DFT results

Crystal & Case & Method & Remark & ICOHP(F-Ga), mean for added F bonded to 1 Ga [eV] & Mean ICOBI per F–Ga bond, added F with 1 Ga neighbours \\
\hline
GaN(10-10), with one NH2 on each top Ga and one H on each top N, after adsorbing 4.1 HF per nm² & 0.99 nm² cell & r2SCAN+rVV10 & from a provisional projection & -5.91 & 0.52 \\